Computed values

Q: What does DFT (PBEsol) give for ω-Ta in P6/mmm?
A: The DOS within ~0.4 eV of E_F is 1.000 states/eV per atom.

Q: What does DFT (PBEsol) give for Mo substituting for Nb (site 1 of 2) in Hf2Nb3C5 in C2/m (1 in 9)?
A: The DOS within ~0.4 eV of E_F is 0.288 states/eV per atom.

Q: What does DFT (PBEsol) give for a neutral Co-on-Mn antisite (next to 8 Mn) in Mn4Co3 in R-3 (28-atom cell) (remark: doubtful)?
A: The DOS within ~0.4 eV of E_F is 0.850 states/eV per atom, the spin polarisation of the electronic states near the Fermi level is 67.06 %, the total magnetization of the cell is 53.76 μ_B and the maximum site-projected spin moment is 2.728 μ_B.

Q: What does r2SCAN+SOC give for Ba3 Bi4 Li4 in C2/m?
A: The DOS within ~0.4 eV of E_F is 0.140 states/eV per atom.

Q: What does r2SCAN meta-GGA give for neutral nitrogen at an interstitial site in Al1 Ca2 Cu3 Ge4 in P4̄m2 (periodic cell with 30 atoms)?
A: The DOS within ~0.4 eV of E_F is 0.262 states/eV per atom.

Q: What does HSE06 hybrid DFT give for Cu substituting for Ca in CaTi2O4 in Cmcm (1 in 6)?
A: The DOS within ~0.4 eV of E_F is 0.120 states/eV per atom.

Q: What does DFT (PBEsol) give for Al4 Cu4 La3 in I4̄3m?
A: The DOS within ~0.4 eV of E_F is 0.482 states/eV per atom.

Q: What does r2SCAN+rVV10 give for Co1 Ga1 Sc2 in P4/mmm?
A: The DOS within ~0.4 eV of E_F is 0.442 states/eV per atom, the spin polarisation of the electronic states near the Fermi level is 22.39 % and the maximum site-projected spin moment is 1.482 μ_B.

Q: What does HSE06 hybrid DFT give for Bi5 S7 in C2/m?
A: The DOS within ~0.4 eV of E_F is 0.271 states/eV per atom.

Q: What does HSE06 hybrid DFT give for a neutral vacant rhodium site in Al12 Rh1 Ru1 in Amm2 (periodic cell with 56 atoms)?
A: The DOS within ~0.4 eV of E_F is 0.275 states/eV per atom.

Task: estimate the DFT-LDA result for Ag1 Al3 Ca1 in I4mm.
Answer: DOS within ~0.4 eV of E_F 0.366 states/eV per atom

Q: What does OFR2 give for a neutral vacant palladium site (next to 8 Pd and 4 Sc) in La1 Pd6 Sc1 in P4/mmm (periodic cell with 32 atoms)?
A: The DOS within ~0.4 eV of E_F is 0.421 states/eV per atom.

Q: What does HSE06 hybrid DFT give for platinum on the nickel site in Ag2 Cu1 Ni1 O4 in P2/m (substitution level 1/4)?
A: The DOS within ~0.4 eV of E_F is 0.006 states/eV per atom, the total magnetization of the cell is 4 μ_B and the maximum site-projected spin moment is 0.745 μ_B.

Task: estimate the HSE06 hybrid DFT result for Co substituting for W in hP12-WB2 in P63/mmc (1 in 16).
Answer: DOS within ~0.4 eV of E_F 0.220 states/eV per atom

Task: estimate the DFT-LDA result for a neutral vacant ruthenium site (site 1 of 4) in Al8 Co1 Cu1 Ru6 in P4/mmm (periodic cell with 32 atoms).
Answer: DOS within ~0.4 eV of E_F 0.596 states/eV per atom

Q: What does r2SCAN meta-GGA give for Ca2 Rh1 in Fm3̄m?
A: The DOS within ~0.4 eV of E_F is 0.607 states/eV per atom.